First-principles data

compound, space group, case, method, remark, result
La2Rh4AgAs3, P-4m2, -, HSE06, -, density of states within about 0.4 eV of the Fermi energy 0.353 states/eV per atom
M-fergusonite LuNbO₄, -, "germanium dopant on a niobium site, substitution level 1/4", revPBE0, -, computed largest Eg near the Fermi energy 4.635 eV; computed electronic gap between occupied and empty levels 0.109 eV; total spin moment ms of the cell 1 μB; highest spin magnetic moment among all atomic sites 0.270 μB
tetragonal ZrAuAl₂, No. 123, "platinum dopant on a gold site, substitution level 1/8", r2SCAN, -, energy of substitution -0.98 eV
ordered GaTe₀.₅S₀.₅, -, "neutral vacant sulfur site in a sheet, calculated in a cell of 32 atoms", HISS, doubtful, E_vac − E_CBM 4.48 eV